Computed values

Pt4Ag in R-3m, (10-11) surface, 9.5 Å thick layer / DFT-PBEsol / work function 5.42 eV
Sc4AgZn2Al in R-3m, (10-10) surface, 6.8 Å thick layer / DFT-r2SCAN / theoretical electronic band gap 0.00 eV
RbKBi2O4 in C2, (100) surface, 6.5 Å thick layer / DFT-PBEsol / ionization potential (IP) 4.76 eV
Y2Ni4AlSi3 in P-4m2, neutral antisite aluminum on the yttrium sublattice (Al_Y), supercell of 30 atoms / r2SCAN+SOC / D(E) averaged from about 0.4 eV below to about 0.4 eV above EF 0.538 states/eV per atom
ordered Ba0.5Sr0.5Zn in R3m, neutral zinc self-interstitial (Zn_i), 28-atom simulation cell, with respect to the elemental phases / DFT-r2SCAN / formation energy 0.03 eV
Na4BaAs2 in R-3m, (11-20) surface, 12.5 Å thick layer / DFT-r2SCAN / E_vac − E_CBM 2.57 eV
tetragonal lanthanum orthovanadate, vanadium-site antimony (Sb_V), 1/6 substitution / DFT-r2SCAN (remark: doubtful: two programs disagree under PBEsol) / substitutional energy 5.12 eV
SrRu2GeP in I4mm / DFT-PBEsol / compression modulus 96 GPa